Computed values

At the r2SCAN, of the electrons alone level, FeP4 (iron phosphide) (space group #20) shows an optical index n of 4.156 and a double refraction of 0.208. At the HSE level, tetragonal OPd shows a computed band gap of 0.97 eV. Experimentally, it has a band gap of 1.0 eV. According to r2SCAN+rVV10, C2N2S2Sr (space group #12) has a lowest optical phonon frequency ω_opt(Γ) of 80 1/cm and a highest optical phonon frequency for q → 0 including the nonanalytic term of 2151 1/cm. At the r2SCAN+rVV10 level, Br2CaClK (space group #63) shows a density of 3.06 g/cm³, a formation energy with respect to competing phases of -8 meV atom⁻¹ and a crystal binding energy relative to isolated atoms of 3.84 eV/atom. According to GGA-PBEsol, Na2Au (space group I4/mcm) has an E_form of -0.22 eV/atom. At the r²SCAN level, Li2CoGe (lithium cobalt germanide) (space group #216) (no spin) shows a V/N of 11.8 Å³ per atom. According to r²SCAN, thortveitite-type Ca2As2O7 (space group C2/m) has a larger of the average electron and hole effective masses of 3.35 m_0 and a mean effective mass ratio max(me*, mh*)/min(me*, mh*) of 6.26. According to r2SCAN's bands fitted to HSE06's (with spin-orbit coupling), ordered Na0.5Li0.5CoS2 (space group #164) (temperature: 300, bands: hse06, carriers: holes, doping: 19) has an input bandgap (HSE06+SOC) of 1.88 eV. According to r²SCAN, ScAl3O6 (scandium aluminum oxide) (space group #8) has a total (electronic + ionic) dielectric constant of 10.1. At the r2SCAN+rVV10 level, SrTiN2 (space group P4/nmm) shows a V/N of 14.4 Å³ per atom. According to GGA-PBE, YCu2H (yttrium copper hydride) (space group #129) has a V/N of 14.2 Å³ per atom. At the the Bethe-Salpeter equation (on r2SCAN's bands) level, RbGe3NbO9 (space group P-6c2) (gap: G0W0) shows a Bethe-Salpeter binding energy Eb of the first singlet exciton of 1.582 eV, an energy of the first bright exciton relative to the lowest singlet exciton of 0.000 meV, an energy difference ΔE between the first non-dark singlet state and the lowest singlet state of 0.000 meV, a total oscillator strength density of the lowest-lying bright exciton of 0.25 per nm³, a f_osc (first bright exciton, optimal polarization) of 0.7 per nm³ and a singlet–triplet exchange splitting of the lowest exciton of 327.8 meV. At the r²SCAN level, Sr2LaGa2N3 (strontium lanthanum gallium nitride) (space group #139) shows a density of 5.55 g/cm³, a formation energy with respect to competing phases of 40 meV atom⁻¹, a crystal binding energy relative to isolated atoms of 4.34 eV/atom and a DOS at the Fermi level of 0.16 per eV per atom. According to r²SCAN, MgNi2Be3 intermetallic (space group #191) has a V/N of 10.7 Å³ per atom. According to r²SCAN, AgNbO3 (silver niobium oxide) (space group #26) has an E_form of -2.08 eV/atom. At the r2SCAN+rVV10 level, Rb3Au3As2 (rubidium gold arsenide) (space group #166) shows an E_form of -0.55 eV/atom.